Compound, Symmetry, System, Method, Remark, Isotropic component of the germanium-73 hyperfine tensor [MHz], ⁷³Ge axial hyperfine parameter b (defined by A∥ = a + 2b) [MHz]
diamond-cubic Ge, Fd-3m, "Al on Ge's site next to N on Ge's site, at the measured lattice, charge -1, spin 1/2, about Cs symmetry, nucleus: Ge with 4 Ge at 2.45 Å, 4.06 Å from the atom with the most spin", r2SCAN on HSE06 geometries, this charge is never the stable one; the isotropic part lacks core polarization, -16.0, -1.67
zinc-blende SiGe, F-43m, "interstitial Mn, an ordered alloy, charge +1, spin 2, about C3v symmetry, nucleus: Ge with 4 Si at 2.39 to 2.40 Å, 4.9 Å from the atom with the most spin, mean of 3 alike", r2SCAN on HSE06 geometries, the isotropic part lacks core polarization, -1.84, -0.36
rutile GeO2, P42/mnm, "Os(Ge) center, charge 0, spin 1, about D2h symmetry, nucleus: Ge with 6 O at 1.88 to 1.91 Å, 3.44 Å from the atom with the most spin, mean of 4 alike", HSE, the isotropic part lacks core polarization, 1.28, -0.04
monoclinic ZrO2, P21/c, "Ge on Zr's site next to a vacancy of O, charge -1, spin 1/2, on the O site with 3 Zr at a mean 2.09 Å, about C1 symmetry, nucleus: Ge with 2 O at 1.88 to 1.93 Å, part of the defect and with the most spin", r2SCAN on HSE06 geometries, the isotropic part lacks core polarization, -246, -23.9